| formula | symmetry | case | theory | result |
|---|---|---|---|---|
| MoRh4Cu | I422 | - | DFT-PBEsol | average DOS within approximately ±0.2 eV of the Fermi level 1.174 states/eV per atom |
| Co2ZrSi2 | I4/mmm | -1.5% biaxial strain in the (100) plane | r2SCAN+rVV10 | average DOS within approximately ±0.2 eV of the Fermi level 0.458 states/eV per atom |
| SrLi2Pd | Cmcm | - | DFT-PBEsol | average DOS within approximately ±0.2 eV of the Fermi level 0.386 states/eV per atom; polycrystalline shear modulus in the Voigt-Reuss-Hill approximation 13.56 GPa; Hill Young's modulus EH 35.05 GPa; Poisson's ratio (Voigt–Reuss–Hill average) 0.292; longitudinal wave speed cL in a polycrystal 3.490 km s⁻¹; vt (polycrystal) 1.891 km s⁻¹ |
| Ti2Fe2Ir2SnAl | P-4m2 | -1% [110] uniaxial strain | DFT (r2SCAN) | average DOS within approximately ±0.2 eV of the Fermi level 0.295 states/eV per atom; spin polarisation of the electronic states near the Fermi level 82.90 %; maximum site-projected spin moment 0.971 μ_B; strain energy 0.421 meV per atom; uniaxial stress (tension positive) -1.473 GPa |
| Ag2YAsO4 | P2/m | - | DFT-PBEsol | average DOS within approximately ±0.2 eV of the Fermi level 0.066 states/eV per atom |
| BaIrSnO6 | P312 | - | DFT-PBEsol | average DOS within approximately ±0.2 eV of the Fermi level 0.430 states/eV per atom; spin polarisation of the electronic states near the Fermi level 46.29 %; maximum site-projected spin moment 1.332 μ_B |
| Cu3NiAl6 | Amm2 | - | hybrid DFT (HSE06) | average DOS within approximately ±0.2 eV of the Fermi level 0.315 states/eV per atom |
| Ni2Cu | P2/m | - | DFT-PBEsol | average DOS within approximately ±0.2 eV of the Fermi level 1.266 states/eV per atom; spin polarisation of the electronic states near the Fermi level -58.23 %; maximum site-projected spin moment 0.487 μ_B |
| Hf3Te2 | I4/mmm | - | DFT (LDA) | average DOS within approximately ±0.2 eV of the Fermi level 0.504 states/eV per atom |
| Fe3Ge2 | R-3m | spins 120° order | DFT (r2SCAN) | average DOS within approximately ±0.2 eV of the Fermi level 0.734 states/eV per atom; maximum site-projected spin moment 2.199 μ_B |
| NiCuCl6 | R-3 | - | optB88-vdW | average DOS within approximately ±0.2 eV of the Fermi level 1.248 states/eV per atom |
| MgYCu2 | P63/mmc | - | r2SCAN+rVV10 | average DOS within approximately ±0.2 eV of the Fermi level 0.705 states/eV per atom |